{"formula": "corundum (aluminum oxide)", "case": "Co in an interstitial position, charge +2, spin 3/2, about Ci symmetry, nucleus: Al with 6 O at 1.83 to 2.03 Å, 3.69 Å from the atom with the most spin, mean of 2 alike", "xc": "r2SCAN on HSE06 geometries", "quadrupole coupling eQVzz/h of ²⁷Al [MHz]": 2.56, "net spin on the atom (in its Voronoi cell) [electrons]": 0.003}
{"formula": "wurtzite aluminum nitride", "sg": "P63mc", "case": "Li replacing Al, charge 0, spin 1, about Cs symmetry, nucleus: Al with 4 N at 1.87 to 1.91 Å, 1.91 Å from the atom with the most spin", "xc": "HSE06", "quadrupole coupling eQVzz/h of ²⁷Al [MHz]": 6.19, "field-gradient asymmetry η": 0.36, "net spin on the atom (in its Voronoi cell) [electrons]": 0.000, "net s spin on the atom (in its PAW sphere) [electrons]": -0.003, "net p spin on the atom (in its PAW sphere) [electrons]": -0.004, "net d spin on the atom (in its PAW sphere) [electrons]": 0.004}
{"formula": "ordered Hf0.5Zr0.5O2", "sg": "Pc", "case": "complex of W replacing Hf and Al replacing Hf, polar orthorhombic phase, Hf and Zr in alternate (001) planes, charge -1, spin 1, about C1 symmetry, nucleus: Al with 6 O at 1.89 to 2.13 Å, part of the defect, 3.72 Å from the atom with the most spin", "xc": "r2SCAN on HSE06 geometries", "quadrupole coupling eQVzz/h of ²⁷Al [MHz]": 2.30, "net spin on the atom (in its Voronoi cell) [electrons]": 0.003}
{"formula": "anatase titania", "case": "complex of H in an interstitial position and Al replacing Ti, charge +1, spin 1/2, about Cs symmetry, nucleus: Al with 6 O at 1.84 to 1.98 Å, part of the defect, 1.92 Å from the atom with the most spin", "xc": "PBEsol on HSE06 geometries", "remark": "a lower, rearranged state exists", "quadrupole coupling eQVzz/h of ²⁷Al [MHz]": -3.67, "net spin on the atom (in its Voronoi cell) [electrons]": -0.006}
{"formula": "monoclinic hafnia", "sg": "P21/c", "case": "complex of Lu replacing Hf and Al replacing Hf, charge -1, spin 1/2, about C1 symmetry, nucleus: Al with 6 O at 1.85 to 2.16 Å, part of the defect, 1.89 Å from the atom with the most spin", "xc": "DD-PBE0 on HSE06 geometries", "remark": "this charge is never the stable one", "quadrupole coupling eQVzz/h of ²⁷Al [MHz]": -3.30, "net spin on the atom (in its Voronoi cell) [electrons]": -0.005}